* Ti3W2VN6 (space group Amm2): PET-OMat-S (machine-learned potential) formation energy -1.10 eV/atom
* BiSbSe2Te (space group R3m): PET-MAD-S 1.6+D3(BJ) (machine-learned potential) formation energy -0.34 eV/atom
* Te2PbO6 (space group P21/c): MACE-MPA-0 (machine-learned potential) (remark: doubtful: it relaxed to a cell whose proportions differ from the given one's by over 8%) formation energy -1.13 eV/atom
* Ce3ZrO8 (space group P4/mmm), started as P4/mmm: SevenNet-0+D3(BJ) (machine-learned potential) formation energy -3.49 eV/atom
* B4N3As (space group P-6m2): r²SCAN+D3(BJ) (remark: doubtful: it includes the strain energy of another functional's geometry) formation energy 0.13 eV/atom
* ordered InAs0.5Sb0.5 (space group Pmm2): GGA-PBEsol formation energy 0.02 eV/atom
* ordered ZnSe0.5Te0.5 (space group P3m1): PBEsol+D3 formation energy -0.47 eV/atom
* tin triphosphide (space group R-3m): GGA-PBEsol (remark: doubtful: it includes the strain energy of another functional's geometry) formation energy -0.05 eV/atom
* Au3NiSn4 (space group P2/m): PET-OMat-S (machine-learned potential) formation energy -0.20 eV/atom
* TlI-type tin monosulfide: PET-MAD-S 1.6 (machine-learned potential) (remark: doubtful: it includes the strain energy of another functional's geometry) formation energy -0.48 eV/atom [measured: SnS (Pnma): formation enthalpy -100.4 kJ/mol (298 K, marked uncertain)]
* CdZnSn2O6 (space group R3): SevenNet-l3i5 (machine-learned potential) formation energy -1.46 eV/atom
* Y6ScInN8 (space group P2/m): GGA-PBE formation energy -1.47 eV/atom
* Cd3SSe2 (space group Immm): LDA (remark: doubtful: it includes the strain energy of another functional's geometry) formation energy -0.48 eV/atom
* ordered AlSe0.5S0.5 (space group Cm): LDA (remark: doubtful: it includes the strain energy of another functional's geometry) formation energy -0.81 eV/atom
* Zr4C3N (space group R-3m): PET-OMat-S (machine-learned potential) formation energy -1.18 eV/atom
* tetragonal bismuth oxide iodide (space group P4/nmm): MACE-MPA-0+D3(BJ) (machine-learned potential) formation energy -1.32 eV/atom